Computed values

compound; system; method; Wiberg bond order from Sn to the ligand's alcohol OH; WBI of the Sn–O(hydroxide) bond; minimum Sn–water Wiberg bond order; largest Wiberg index between tin and any aqua ligand
[Sn(C2H8NO)(OH)(H2O)3]2+ in water; "roughly square pyramidal, singlet, ligand bound by 1 alcohol OH, protonated at amine N and coordinated alcohol O; ligand, in any protonation state: ethanolamine"; ωB97M-V/SMD//B3LYP-D4 with no outer waters; 0.26; 0.61; 0.11; 0.28